r2SCAN gives an Ir atom occupying an Al lattice site (Ir_Al) in copper(II) aluminate spinel (x_Ir = 6.25%) an a-axis length of 8.109 angstrom, an average nearest-neighbor distance at the 6-coordinate dopant site of 2.012 angstrom and a change in cell volume per atom of 1.344 %. r²SCAN-L predicts that a (001) film of ScAs (about 14 Å thick, with Lu for the outermost Sc) (remark: doubtful) has a vacuum work function of 4.0 eV. r2SCAN gives the (110) surface of RuFeIrSi in F-43m (4.2 Å film) a mean nearest-neighbour distance of 2.481 angstrom, a film thickness (nucleus to nucleus) of 2.356 angstrom and a shortest interatomic distance of 2.455 angstrom. PBEsol gives the (010) surface of NaNiO2 in Pmmn (6.8 Å film) a maximum local spin moment of 0.374 Bohr magnetons. HSE06 gives WZ aluminium arsenide an a-axis length of 4.010 angstrom, a c lattice constant of 6.588 angstrom, a ρ of 3.689 g/cm^3, a mean nearest-neighbour distance of 2.458 angstrom and an average distance from Al to its 4 nearest neighbors of 2.461 angstrom. In the lab, AlAs (zincblende, F-43m) shows a density of 3.74 g/cm³ (300 K). HSE06 predicts that neutral Sc on the Ag site (Sc_Ag) in Sc2AgSi2 in P4/mbm (supercell of 30 atoms) has an electronic density of states near the Fermi level (within about 0.4 eV) of 0.350 states/eV per atom. BEEF-vdW gives Pt5Al(100) in C2/m (17.2 Å thick film) an electronic density of states near the Fermi level (within about 0.2 eV) of 0.829 states/eV per atom. PET-OMAD-S (machine-learned potential) gives La4AsPTe2 in Pmm2 a heat of formation of -1.5 eV per atom. HSE06 predicts that HfTa2Nb3C6 in P3m1 has an electronic density of states near the Fermi level (within about 0.4 eV) of 0.273 states/eV per atom. r2SCAN gives CeCoSb2(100) in P4/nmm (6.5 Å thick film) (remark: doubtful: it includes the strain energy of another functional's geometry) a surface energy per unit area of 1.1 J m-2. r²SCAN+SOC predicts that SrY2F8 in C2 has an electron effective mass of 1.01 m_e. rev-vdW-DF2 predicts that Ta2ZnBrCl5 in Cm has a heat of formation of -1.1 eV per atom.